First-principles data

monoclinic Li2HgGeS3Se (space group Cc) | SevenNet-0 (machine-learned potential) | cell volume per atom 23 Å3/atom
Sn2SeTe, freestanding sheet, +1% biaxial strain in its plane | LAK (remark: doubtful: it relaxed to a cell whose proportions differ from the given one's by over 8%) | electron affinity 3.1 eV
monoclinic CaY2Au2AgIn3 (space group Cm) | BEEF-vdW (remark: doubtful: it includes the strain energy of another functional's geometry) | ΔE relative to the Amm2 configuration -2.881 meV per atom
monoclinic CdSbSe2Cl (space group C2/m) | PBEsol (remark: doubtful) | orientationally averaged electronic relative permittivity ε_r,∞ 10.10 | directionally averaged long-wavelength refractive index 3.178
rhombohedral Zn4Hg3Se3Te4 (space group R3m) | PET-MAD-S 1.6 (machine-learned potential) | E_form -0.5 eV/atom
orthorhombic Au7Cu2In2 (space group Immm), +1.5% biaxial strain in the (001) plane | PBEsol | calculated bandgap 0.0 eV
orthorhombic Cd3SnS2Se2 (space group Pmm2) | PBEsol | calculated bandgap 0.0 eV
La2In2Ge (space group Cmcm) | PBEsol | E_form -0.6 eV/atom